Formula  Symmetry  Case  Theory  Remark  γ_surf [J/m2]
KTl3Se2  C2/m  (001) surface plane  r2SCAN  -  0.13
Cs2SiS3  C2/m  (110) surface  r2SCAN+rVV10  perhaps lowered by a distortion  0.27
La6Ir3Pd  Amm2  (111) surface plane  r2SCAN  -  0.77
alpha-Cs3Sb2Cl9  P-3m1  (10-10) surface plane  r2SCAN+rVV10  -  0.18
Ba3FeNb2O9  P-3m1  (0001) surface plane  r2SCAN  -  0.92
TiNi15Si24  P3m1  (10-10) surface, no spin  r2SCAN  -  1.43
MgIn16Ge7Te32  I-4  (100) surface plane  r2SCAN  perhaps lowered by a distortion  0.25
Cu4O3  I41/amd  (114) surface  r2SCAN  may be polar  1.14
ThNb2O7  Cmcm  (001) surface plane  r2SCAN  -  0.84
Al3BN4  Cm  (31-3) surface plane  r2SCAN  -  1.86
Ag8Ga7SbO16  R-3m  (01-12) surface plane  r2SCAN  -  0.45
Zr3Cu2Zn  Fd-3m  (211) surface plane  r2SCAN  -  1.85
TlSbTe2  R-3m  (10-14) surface  r2SCAN  -  0.19
Sr3PbI8  P63mc  (10-10) surface plane  r2SCAN  perhaps lowered by a distortion  0.22
Cu2CdIn2Se5  Cm  (312) surface plane  r2SCAN  -  0.41
HfSeS  P3m1  (01-13) surface plane  r2SCAN+rVV10  -  0.51